Compound  Symmetry  Functional  Result
Mg(ClO2)2·6H2O  P42/nmc  r2SCAN+rVV10  main component V_zz of the EFG tensor at Mg -0.099 ×10²¹ V/m²; EFG asymmetry parameter η at the Mg site 0.00; Mg quadrupolar coupling constant C_Q (absolute value) 0.476 MHz; Mg NQR frequency ν_NQR (highest line) 0.143 MHz; main component V_zz of the EFG tensor at Cl -54.3 ×10²¹ V/m²; EFG asymmetry parameter η at the Cl site 0.46
CsNiRhF6  P312  r2SCAN+U  hole effective mass along [001] 47 m0
tetragonal ZrYSb  I4/mmm  r2SCAN+rVV10  inverse volume compressibility 82.4 GPa
CaYCuAs2  P63mc  r²SCAN  main component V_zz of the EFG tensor at Cu 6.71 ×10²¹ V/m²; EFG asymmetry parameter η at the Cu site 0.00; Cu quadrupolar coupling constant C_Q (absolute value) 35.7 MHz; Cu NQR frequency ν_NQR (highest line) 17.8 MHz